When the reaction SiH2I2* → SiHI2* + H* on Ni/Si-terminated NiSi(111) precovered with 0.6 iPr-dad per nm² (1.54 nm² cell, iPr-dad: 1,4-diisopropyl-1,4-diazabutadiene) is calculated with rev-vdW-DF2 (remark: a lower path, on which other bonds change too, may exist; further bonds break past the saddle), the length of the breaking Si-H bond in the transition state is 2.23 angstrom, the magnitude of the imaginary frequency at the transition state in the rigid-slab approximation is 99 cm^-1, the net Bader charge on the adsorbate in the activated complex is -0.65 e and the ΔZPE‡ (forward) is -0.11 eV.

When cleavage of SiH$_{2}$I$_{2}$* into SiHI$_{2}$* + H* on a tetragonal MoSi$_{2}$(112) slab terminated by Si and pre-covered by 1.8 C$_{6}$H$_{6}$ per nm² (lateral cell area: 1.65 nm²) is calculated with rev-vdW-DF2, the length of the breaking Si-H bond in the transition state is 1.56 angstrom, the magnitude of the imaginary frequency at the transition state in the rigid-slab approximation is 135 cm^-1, the net Bader charge on the adsorbate in the activated complex is -0.23 e and the ΔZPE‡ (forward) is -0.07 eV.

When the reaction Si3H8* → SiH3SiH2SiH2* + H* on Si-terminated C54-TiSi2(111) precovered with 3.9 (Cp) per nm² (lateral cell area: 1.82 nm²) is calculated with rev-vdW-DF2 (remark: the layer has a lower arrangement that the search missed; the barrier may be too high, as the path starts above the reactants' lowest state; the barrier may be too low, as DFT didn't follow the whole path), the length of the breaking Si-H bond in the transition state is 1.69 angstrom, the magnitude of the imaginary frequency at the transition state in the rigid-slab approximation is 118 cm^-1, the net Bader charge on the adsorbate in the activated complex is -0.24 e and the ΔZPE‡ (forward) is -0.07 eV.